Simulation summary

Calculations on Al_Hf near the a-HfO2/a-Al2O3 interface (distance to interface 2 = 2.2 Å, in a-HfO2, O coordination number 6) with HISS (remark: one site in one model; a metastable level in HSE06; involves a charge at which the stack's own anions bond to each other; not converged with the cell's size; the same calculation in HSE06 missed its lab check) yield a (+1/0) charge transition level above the VBM of amorphous HfO2 of 2.19 eV.

Calculations on an O vacancy with added H and F near the interface of amorphous HfO2 on amorphous SiO2 (0.3 Å into the amorphous HfO2 from interface 1) with DFT-r2SCAN (remark: one site in one model; the same calculation in HSE06 missed its lab check) yield a (+2/0) charge transition level above the VBM of amorphous HfO2 of 2.11 eV.